Crystal; Symmetry; System; Functional; Remark; Result
orthorhombic TaMo5; No. 65; at a pressure of 10 GPa; EAM (force field); -; lowest optical phonon at the zone centre (negative if imaginary) 145.1 cm⁻¹
orthorhombic aluminium monoxide (AlO); No. 44; -; HSE06; -; calculated band gap 3.08 eV
monoclinic Ta3NbAs4Se4; No. 6; -; BEEF-vdW; -; density of states within about 0.4 eV of the Fermi level 0.565 states/eV per atom
Sn3SSe3Te2; P3m1; -; r²SCAN+D3(BJ); -; "density 5.872 g/cm³; mean distance to the nearest neighbour 2.749 Å; lattice constant a 3.888 Å; lattice constant c 19.02 Å; mean distance from the Sn site to its 6 nearest neighbours 2.772 Å"
orthorhombic disilver trioxide (Ag2O3); No. 43; -; PBEsol; -; elastic Debye temperature 328.0 K
orthorhombic Hf3SiO8; No. 71; -; HSE06; doubtful: it includes the strain energy of another functional's geometry; energy of mixing from SiO2 and HfO2 in the P42/mnm structure 116.7 meV/atom
orthorhombic Cd2Al; No. 65; -; HISS; without LO-TO splitting; top optical phonon 195 cm-1
rhombohedral YFClI; No. 160; -; SevenNet-l3i5+D3(BJ) (machine-learned potential); -; "shear modulus (Hill average) 10.95 GPa; Young's modulus (Hill average) 28.45 GPa; elastic constant C11 82.40 GPa; elastic constant C12 42.37 GPa; elastic constant C13 3.04 GPa; elastic constant C33 19.62 GPa"